{"compound": "AuCd6", "space_group": "R-3", "method": "HSE12s", "mean atomic volume [Å^3/atom]": 21.3}
{"compound": "PdPt4Ni3", "space_group": "I4/mmm", "method": "EAM (force field)", "mean atomic volume [Å^3/atom]": 13.2}
{"compound": "ordered AgInS0.5Te1.5", "space_group": "C2", "system": "at 6 GPa", "method": "r2SCAN", "mean atomic volume [Å^3/atom]": 27.4}
{"compound": "Ag5Sn2", "space_group": "P-1", "system": "-1.6% biaxial strain in the (010) plane", "method": "r2SCAN", "mean atomic volume [Å^3/atom]": 19.3}
{"compound": "ordered Cd0.5Hg0.5S0.25Se0.75", "space_group": "R3m", "method": "Stillinger-Weber (force field)", "mean atomic volume [Å^3/atom]": 27.2}
{"compound": "AlCoGe", "space_group": "I-4m2", "method": "r2SCAN", "mean atomic volume [Å^3/atom]": 14.3}
{"compound": "Ca2O5Pd3", "space_group": "Cmmm", "system": "at 15 GPa", "method": "PET-MAD-S 1.6 (machine-learned potential)", "mean atomic volume [Å^3/atom]": 11.3}
{"compound": "Ca3LaSe4", "space_group": "Cmmm", "system": "[010] axis strained uniaxially by -0.75%", "method": "PBEsol", "mean atomic volume [Å^3/atom]": 25.6}